## HfTi4N5 (space group I4/mmm)
AM05 results
remark: doubtful: it includes the strain energy of another functional's geometry
energy of formation: -2.0 eV/atom

## Ga1 Na1 O2 (space group I4̄2d)
MS1 results
remark: doubtful: it includes the strain energy of another functional's geometry
energy of formation: -2.0 eV/atom

## Lu1 Mg1 Ni9 Y1 (space group R3m)
optB88-vdW results
remark: doubtful: it includes the strain energy of another functional's geometry
energy of formation: -0.4 eV/atom

## Br4 Cl4 Cu2 In1 Tl3 (space group Amm2)
PET-OMAD-S (machine-learned potential) results
energy of formation: -0.7 eV/atom